* InGaZnO4 with an amorphous structure, Ga atom (bonded to 6 O; 2.42 Å from the defect) at interstitial H (charge +1; as a hydroxyl; nearest metals In at 2.3 Å, Ga at 2.4 Å, In at 2.5 Å, Ga at 2.6 Å and Ga at 2.9 Å): HSE06 on r²SCAN geometries (remark: such values missed their lab check; a learned potential made the glass) quadrupole coupling C_Q of ⁷¹Ga 6.6 MHz
* amorphous InGaZnO_x (In/Ga/Zn molar ratio 1/1/4), Ga atom (bonded to 4 O; 3.00 Å from the defect) at an O vacancy holding one H (charge +1; as H on metal; the missing O was bonded to 1 In and 2 Zn; nearest metals Zn at 1.8 Å, In at 2.0 Å, Zn at 3.0 Å, Zn at 3.1 Å and Ga at 3.1 Å): r2SCAN meta-GGA (remark: such values missed their lab check; a learned potential made the glass) quadrupole coupling C_Q of ⁷¹Ga 21.8 MHz, field-gradient asymmetry η 0.31